First-principles data

1. CoSi2 in Fm-3m, free-standing 3.07 nm thick (111) film, 30 atomic layers, both faces Si-terminated and cut 0.77 Å above the next Co layer, with 8.2 H atoms/nm² adsorbed in an ordered layer on the top face, 300 K, current along [10-1]: RPBE on rescaled r2SCAN geometries (remark: not checked against measurements) ballistic conductance per unit width at E − EF = -0.2 eV 29.7 G₀/nm, ballistic conductance per unit width at E − EF = -0.1 eV 28.3 G₀/nm, ballistic conductance per unit width at E − EF = +0.1 eV 26.6 G₀/nm, ballistic conductance per unit width at E − EF = +0.2 eV 24.8 G₀/nm
2. Ir in Fm-3m, cubic, free-standing 1.33 nm thick (111) film, [1-21] transport, 6 ML slab, 300 K: PBEsol + non-self-consistent spin-orbit coupling on rescaled r2SCAN geometries (remark: not checked against measurements) ballistic conductance per unit width at E − EF = -0.2 eV 28.4 G₀/nm, ballistic conductance per unit width at E − EF = -0.1 eV 28.6 G₀/nm, ballistic conductance per unit width at E − EF = +0.1 eV 27.3 G₀/nm, ballistic conductance per unit width at E − EF = +0.2 eV 26.7 G₀/nm